Simulation summary

[DFT-LDA] bilayer of GaSe-type GaInTe2 (Te-Ga-In-Te from the bottom) midway between AbbA BccB and AbbA CaaC stacking, stacking written from the bottom layer up, anion sites capitalized (remark: not checked against measurements): energy relative to AbbA BccB stacking = 29.04 meV per unit cell, interlayer spacing between the facing atomic planes = 3.351 Å, electrostatic potential step (vacuum above minus below) = -203.8 mV